{"compound": "monoclinic Ga2O3", "system": "V(O)-S(O) pair, on O bonded to 3 Ga at 1.91 Å on average and O bonded to 3 Ga at 1.87 Å on average, magnetization 1 μB per cell at charge +1 and 0 μB per cell at charge 0, not the lowest-energy form at charge +1", "method": "HSE", "remark": "one charge is never the lowest (negative U); from an extrapolated curve; such barriers missed their lab check, and real ones can be far lower", "classical electron trapping barrier from configuration-coordinate potential energy curves, defect charge +1 before capture [eV]": 0.19}
{"compound": "α-Al2O3", "system": "Pt(i) defect, overall spin moment 1 μB when the defect charge is -1, 0 μB when it is -2, metastable arrangement when it is -1", "method": "DD-r²SCAN", "remark": "one charge is never the lowest (negative U); one vibration describes it poorly; such barriers missed their lab check, and real ones can be far lower", "classical electron trapping barrier from configuration-coordinate potential energy curves, defect charge -1 before capture [eV]": 1.03, "Marcus barrier height for electron trapping at the defect with charge -1 [eV]": 0.62, "non-radiative hole-capture barrier by Marcus theory, starting from charge state -2 [eV]": 1.16}
{"compound": "wurtzite GaN", "space_group": "P63mc", "system": "H(i)-P(N) pair, overall spin moment 1 μB when the defect charge is 0, 0 μB when it is -1, metastable arrangement when it is -1", "method": "r²SCAN", "remark": "one charge is never the lowest (negative U); such barriers missed their lab check, and real ones can be far lower", "classical electron trapping barrier from configuration-coordinate potential energy curves, defect charge 0 before capture [eV]": 0.11, "Marcus barrier height for electron trapping at the defect with charge 0 [eV]": 0.07, "ΔE_b for hole capture, q = -1 (classical, from potential energy curves along the configuration coordinate) [eV]": 0.68, "non-radiative hole-capture barrier by Marcus theory, starting from charge state -1 [eV]": 0.13}
{"compound": "InGaZnO4", "space_group": "P2/m", "system": "V(In)-Ga(Zn) pair, ordered cation arrangement, at the In site with 6 O nearest neighbours, mean distance 2.19 Å, net magnetization 1 μB in charge state +1 and 2 μB in charge state 0, metastable structure in charge state +1", "method": "HISS", "remark": "may be a broken-symmetry spin state; one charge is never the lowest (negative U); the same atoms are lower as another defect; the carrier's state changes on the way, so the curve is extrapolated; from an extrapolated curve; such barriers missed their lab check, and real ones can be far lower", "classical electron trapping barrier from configuration-coordinate potential energy curves, defect charge +1 before capture [eV]": 0.32}
{"compound": "baddeleyite-type HfO2", "system": "Ni(i) defect, net spin moment: 0 μB for charge 0, 1 μB for charge -1", "method": "DD-r²SCAN", "remark": "a lower electronic state was found; one charge is never the lowest (negative U); from an extrapolated curve; such barriers missed their lab check, and real ones can be far lower", "classical electron trapping barrier from configuration-coordinate potential energy curves, defect charge 0 before capture [eV]": 0.02, "Marcus barrier height for electron trapping at the defect with charge 0 [eV]": 0.03}